At the rev-vdW-DF2 level, the reaction SiClN(CH3)2* → N(CH3)2* + SiCl* on Si-terminated C54-TiSi2(111) (remark: this method missed its lab check) shows a forward barrier E_a,fwd, referenced to the adsorbed reactant of 0.54 eV.

At the r2SCAN+rVV10 level, CO adsorbed on Si(100)-(2×1), with one OH and one H on each dimer, and every OH on the same side of the row (coverage 0.85 per nm², intact) (remark: at best metastable, as a reacted form is lower in r2SCAN+rVV10) shows an E_def(surface) of 0.04 eV, a ΔE_def of the adsorbate of 0.00 eV, an interaction energy of the strained adsorbate and surface in the distortion/interaction analysis of -0.25 eV, a non-local van der Waals contribution to the adsorption energy of -0.09 eV, a ZPE change on adsorption of 0.03 eV and a highest-frequency harmonic mode of the adsorbate of 2213 cm^-1.

According to DFT (r2SCAN), an unsupported (10-10) film with a thickness of 1.17 nm, made of Ru in P63/mmc (atomic layers: 10, termination: Ru on both faces, cut 0.78 Å above the adjacent layer, top-face adsorbate: ordered N, 8.7 at./nm²) (remark: magnetic here, unlike the bulk, perhaps spuriously) has a perpendicular offset Δz of N above the highest-lying atom of the film of 0.86 Å and a shortest N(ads)–Ru interatomic distance of 1.91 Å.

According to scalar-relativistic PBE0, a pair of neutral H and La atoms in vacuum (lowest electronic state found, relative to the separated-atom limit) (remark: not checked against measurements) has a potential energy of interaction with the atoms 0.6 Å apart of 88.21 eV, a potential energy of interaction with the atoms 0.7 Å apart of 54.45 eV, a potential energy of interaction with the atoms 0.8 Å apart of 33.74 eV, a potential energy of interaction with the atoms 0.9 Å apart of 20.89 eV, a potential energy of interaction with the atoms 1 Å apart of 12.78 eV and a potential energy of interaction with the atoms 1.1 Å apart of 7.567 eV.

At the HSE06 on r2SCAN geometries level, an O vacancy holding two H (charge +1; as unbonded H and H on metal; the missing O was bonded to 3 Ga; nearest metals Ga at 1.7 Å, Ga at 2.1 Å, Ga at 2.5 Å, Ga at 3.0 Å and Ga at 3.4 Å) in amorphous Ga-Zn mixed oxide with a molar Ga-to-Zn ratio of 5:1 (remark: not checked against measurements; a learned potential made the glass; this form is never the stable one in HSE06) shows an overall ESR hyperfine broadening from In, Ga and H nuclei (standard deviation σ) of 23.5 mT, an RMS field spread σ_B of the whole In, Ga and H EPR hyperfine pattern about its center of gravity (largest single-nucleus contribution excluded) of 4.5 mT and an effective fraction of the ~170-atom cell over which the spin is delocalised (participation ratio) of 0.016.

According to transition-state theory on optB88-vdW//r2SCAN+rVV10, the reaction Mo(NtBu)2(NMe2)2 → Mo(NtBu)2(NMe2)* + NMe2* (Mo(NtBu)2(NMe2)2 = bis(tert-butylimido)bis(dimethylamido)molybdenum) at a full inhibitor layer of ethanol (bound by EtOH → C2H5O* + ½ H2; 5.9 per nm²) on pristine Mo(110) (cell footprint 1.54 nm², gas pressure set to 10 Pa) (remark: not checked against measurements; an unconfirmed saddle; its electronic state is in doubt; the inhibitors move aside, over an unknown barrier; with estimated vibrations) has a log10 k_fwd (k_fwd in s⁻¹, adsorbed reactant) at 250 °C of -20.8.

According to r2SCAN-D4//ωB97X-D3(BJ), the pre-reaction complex of the gas-phase ligand exchange Al(CH3)2Cl + Zn(C2H5)2 → Al(C2H5)(CH3)Cl + Zn(C2H5)(CH3) (multiplicity = 1) (remark: not checked against measurements) has an enthalpy relative to the separated reactants at 298 K of -66.7 kJ mol⁻¹.

According to HSE06 on r2SCAN geometries, an O atom (bonded to 1 In, 1 Ga and 1 Zn; to 1 In, 1 Ga and 2 Zn without the defect; 2.53 Å from the defect) at an O vacancy holding one H (charge +1; as H on metal; the missing O was bonded to 2 In, 1 Ga and 1 Zn; nearest metals In at 2.1 Å, In at 2.2 Å, Ga at 2.2 Å, Zn at 2.6 Å and Zn at 3.6 Å) in amorphous InGaZnO_x (In/Ga/Zn molar ratio 1/3/2) (remark: such values missed their lab check; a learned potential made the glass) has an electric quadrupole coupling constant C_Q of the O-17 nucleus of 4.31 MHz.

At the harmonic transition-state theory on r2SCAN+rVV10//rev-vdW-DF2 level, the reaction RhO(Cp)* → RhO* + (Cp)* on Rh(211) (remark: the same calculation in rev-vdW-DF2 missed its lab check on barriers; a bond is so stretched that an adsorbate may be little more than its pieces; the saddle has no imaginary mode on a rigid slab; the slab's lower magnetic state isn't used) shows a decadic logarithm of the forward rate coefficient in s⁻¹ at 200 °C of 9.4, a decadic logarithm of the forward rate coefficient in s⁻¹ at 300 °C of 10.1 and a decadic logarithm of the forward rate coefficient in s⁻¹ at 400 °C of 10.5.

According to HSE06-D3(BJ)//r2SCAN+rVV10, the ligand transfer O* + BF3 → O-BF2* + F*, which hands F to a top In atom (originally bonded to 5 O) on bare bixbyite In2O3(111) surface (surface unit cell of 1.78 nm²) (remark: not checked against measurements; the ligand ends on another atom) has an activation barrier relative to the adsorbed state of 0.54 eV, a saddle-point energy relative to the separated reactants of -1.35 eV and an E_b,rev of 0.20 eV.

At the rev-vdW-DF2 level, chlorine adatom on a free-standing trigonal-prismatic (2H) WSe2 monolayer (remark: its spin or shape changed in this method; such values missed their lab check) shows a (0/+) level relative to the valence band maximum of -0.35 eV, a (0/+) level's depth below the conduction band minimum of 1.95 eV, a charge-state transition energy E(+1/0) on the absolute vacuum scale of -5.66 eV, a (-/0) level relative to the valence band maximum of 0.51 eV, a (-/0) level's depth below the conduction band minimum of 1.09 eV and a charge-state transition energy E(0/-1) on the absolute vacuum scale of -4.80 eV.

At the optB88-vdW//rev-vdW-DF2 level, C2 adsorbed on Si-terminated tetragonal MoSi2(112) (remark: the same calculation in rev-vdW-DF2 missed its lab check) shows a ΔE_form (ref. CH4(g) and H2(g)) of 4.00 eV.

According to ωB97M-V//r2SCAN+rVV10, the reaction Al* + 3 F* + Hhfac(g) → Al vacancy + AlF2(hfac)(g) + HF(g) at a top Al atom (originally bonded to 5 F) on α-AlF3(11-20) (1.39 nm² cell) (remark: r2SCAN+rVV10 missed its lab check on which materials etch) has an overall energy of reaction per atom etched of 3.12 eV.

According to PBEsol on HSE06 geometries, a vacancy of Si in 4H-SiC in P63mc (4H polytype, charge -3, spin 1/2, on the quasi-cubic site of Si, about Cs symmetry, nucleus: C with 4 Si at 1.88 to 1.91 Å, 2.91 Å from the atom with the most spin, mean of 2 alike) (remark: a mean over unlike nuclei or directions) has an A_iso(¹³C) of 12.3 MHz, a dipolar part of the ¹³C hyperfine interaction, (A∥ − A_iso)/2 of 4.45 MHz and an atomic spin population (Voronoi partitioning) of 0.040 electrons.

According to LAK on r2SCAN geometries, an H atom (of a hydroxyl; nearest O at 0.973 and 2.42 Å; its O has Zn at 2.21 Å (which has 4 O), In at 2.26 Å (6 O), In at 2.43 Å (6 O)) at interstitial H (charge +1; as a hydroxyl; nearest metals Zn at 2.6 Å, In at 2.6 Å, In at 2.7 Å, Ga at 3.3 Å and Ga at 3.6 Å) in low-density amorphous InGaZnO4 (4.75 g/cm³) (remark: such values missed their lab check, which had only other elements; a learned potential made the glass; includes a lasting rearrangement of the glass) has a nuclear quadrupole coupling constant C_Q of ²H of 0.283 MHz and an electric field gradient asymmetry parameter of 0.02.

At the DFT-PBEsol level, the Si vacancy on Pd/Si-terminated Fe2P-type Pd2Si(10-10) (ideal cut, lowest-energy termination) (remark: the same calculation in r2SCAN missed its lab check on pure metals' adatoms; the crystal distorts easily, so it may depend on the cell) shows a migration barrier parallel to [001] of 1.53 eV and an activation energy Q for [001] diffusion, formation plus migration, at exact stoichiometry and 300 °C of 2.13 eV.

At the DFT (r2SCAN) level, an O vacancy with added S near the interface of amorphous SiO2 on amorphous InGaZnO4 (model 2) (1.2 Å into the amorphous InGaZnO4 from interface 1) (remark: one site in one model; shallow levels aren't counted; includes a wider rearrangement of the stack; its depth differs with its charge) shows a preferred charge state for a Fermi level at the valence band top of amorphous InGaZnO4 of 2 e and a stable charge state at the CBM of amorphous InGaZnO4 of 0.00 e.

According to B3LYP-D4/C-PCM, Si-C bond breaking in the Si(OH)3-CH(SiH3)2 model cluster for SiC or SiCO (etchant: HF, solvent: water) (3 additional explicit H₂O, etchant at 1 mol L⁻¹, associative reaction path) (remark: this method missed its lab check) has a ΔG at 25 °C from the lower to the upper of the two points defining the ωB97M-V barrier of 149.7 kJ mol⁻¹.

At the r2SCAN on rescaled PBEsol geometries level, an unsupported (100) film with a thickness of 1.27 nm, made of CoAl in Pm-3m (9-atomic-layer slab with two Al-terminated surfaces) (remark: this method missed its lab check on elements' work functions) shows a Φ of 3.71 eV.

At the DD-r2SCAN level, the Mg_Hf-N_O associate in HfZrO4 in Pc (ordered alloy, ground-state structure in each charge state) (remark: not checked against measurements) shows a lowest principal elastic dipole moment at charge +3 and E_F = E_v (positive sign: defect expands the lattice) of 3.5 eV, an elastic dipole tensor, middle principal component, q = +3, E_F at VBM, positive if the defect expands the lattice of 6.8 eV and a maximum eigenvalue of the elastic dipole tensor P_ij for q = +3 and E_F = E_VBM (positive = expansive) of 17.5 eV.

At the DFT-PBEsol level, w-ZnO:Ca with Ca at 25% of cation sites ((0001) growth plane, +1% biaxial strain, disorder represented by a single quasi-random Zn36Ca12O48 supercell) (remark: not checked against measurements) shows an electromechanical coupling coefficient k_t² of 21.3 %.

According to PBEsol + Boltzmann transport with electron-phonon scattering, CaAg in Cmcm (a < c < b) (remark: the same calculation in r2SCAN missed its lab check) has an a-axis phonon-limited resistivity at 295 K of 14.2 μΩ cm, a b-axis phonon-limited resistivity at 295 K of 12.8 μΩ cm, an electron-phonon resistivity at 295 K along [001] of 6.84 μΩ cm, a phonon-limited electrical resistivity at 295 K from the direction-averaged conductivity of 10.2 μΩ cm and a carrier mean free path of the electrons at 295 K, as the ρλ product over the electron-phonon resistivity of 13.0 nm.

According to binary-encounter-Bethe (BEB) theory on Hartree-Fock orbitals with an ωB97M-V threshold, gaseous SiCpCl (name: chloro(cyclopentadienyl)silicon) (remark: not checked against measurements) has a Maxwellian EII rate coefficient at kT_e = 2 eV of 7e-16 m³/s, a Maxwellian EII rate coefficient at kT_e = 3 eV of 4.8e-15 m³/s, a Maxwellian EII rate coefficient at kT_e = 5 eV of 2.8e-14 m³/s and a Maxwellian EII rate coefficient at kT_e = 10 eV of 1.3e-13 m³/s.

At the HSE06 on r2SCAN geometries level, an In atom (bonded to 6 O at 2.08 to 2.46 Å) in amorphous InGaZnO_x (In/Ga/Zn molar ratio 5/1/6) (sample 4, generated by quenching, no defect introduced) (remark: such values missed their lab check, which had only other elements; a learned potential made the glass) shows a ¹¹⁵In NMR quadrupolar coupling parameter C_Q of -172 MHz.

According to r2SCAN+rVV10, tricarbonyl(2,3-dimethylbutadiene)ruthenium adsorbed on bare β-Mo2N(001) (molecular adsorption, coverage 0.69 nm⁻²) (remark: partly dissociated, with a bond stretched by over 18%; the surface is metastable, as it has a lower form) has a maximum adsorption-induced C–H bond length change of 0.059 Å.

At the r2SCAN+rVV10 level, w-GaN:Gd with Gd at 33.3% of cation sites ((0001) growth plane, -3% biaxial strain, disorder represented by a single quasi-random Ga32Gd16N48 supercell) shows a cell volume normalised by the number of cation sites of 26.06 Å^3, a lattice parameter ratio c/a of 1.671, a mean wurtzite u value of 0.3738 and an average in-plane stress (positive = tensile, negative = compressive) of -6.8 GPa.

At the RPBE level, S segregant at the N-terminated Ir(111)/TiN(111) coincidence interface (1 solute per 1.02 nm², 16:13 surface unit cell match, twist angle 13.9°, TiN strain 0.8% and 0.8%) (remark: not checked against measurements; an idealized interface, with no sites tried inside the TiN) shows an E_seg at the most favorable segregation site, relative to a substitutional site in bulk Ir (negative if bound) of -2.21 eV.

At the ωB97M-V without VV10//ωB97X-D3(BJ) level, gaseous TaO(NH2) (name: amidooxotantalum) (remark: spin-contaminated) shows a net dipole moment of 3.52 D.

At the r2SCAN+rVV10 level, PH3 adsorbed on β-Si3N4(0001) with 6.0 F and 6.0 NH per nm² (coverage 0.67 per nm², intact) shows a net Bader charge of the adsorbate of 0.05 e and an adsorption-induced vacuum level shift of -0.19 eV.

According to DFT (r2SCAN), a Ga atom (bonded to 4 O; 3.32 Å from the defect) at interstitial H (charge -1; as H on metal; nearest metals Ga at 1.5 Å, Ga at 3.0 Å, Ga at 3.1 Å, Ga at 3.1 Å and Ga at 3.2 Å) in amorphous Ga2O3 (remark: not checked against measurements; a learned potential made the glass; usually not the lowest form at this charge; without the cell's charged background, about 0.2 eV higher per unit of positive charge; with the core hole its sign may differ) has an initial-state chemical shift of the Ga 1s binding energy from its mean in the defect-free film of 0.05 eV and an initial-state Ga 1s core-level binding energy shift relative to the same atom in the defect-free structure of -0.05 eV.

At the scalar-relativistic r2SCAN level, an isolated pair of neutral Xe and Tl atoms (lowest electronic state found, spin-unrestricted) shows a number of unpaired electrons (n_α − n_β) at r = 2.6 Å of 1, a number of unpaired electrons (n_α − n_β) at r = 2.8 Å of 1, a number of unpaired electrons (n_α − n_β) at r = 3 Å of 1, a number of unpaired electrons (n_α − n_β) at r = 3.25 Å of 1 and a number of unpaired electrons (n_α − n_β) at r = 3.5 Å of 1.

At the PBEsol on r2SCAN+rVV10 geometries level, a vacuum-separated HfO2 (011) slab containing 8 cation planes and constructed from the non-centrosymmetric orthorhombic structure (space group Pca2_1) (polarization along c, H2O adsorbed on both sides, 2 per side per 37 Å² surface cell) (remark: the same calculation in r2SCAN+rVV10 missed its lab check; includes the effect of the field from its faces' net charge; rough, as the bare film leaves this phase) shows a ΔE_ads per H2O vs. the bare slab (exothermic if negative) of -1.197 eV.